Calculations on Y3InN4 (Pmmm) with DFT (PBEsol) yield an a-axis length of 3.414 angstrom, a lattice parameter b of 4.831 angstrom, a c-axis length of 6.746 angstrom, a crystallographic density D_x of 6.531 g/cm^3, an average nearest-neighbor distance of 2.392 angstrom and an avg. distance from Y to its 6 NNs of 2.404 angstrom. With r2SCAN meta-GGA, we obtain for AlGaIn₂P₃Sb (Pmm2) a volume of 24.9 Å^3/atom.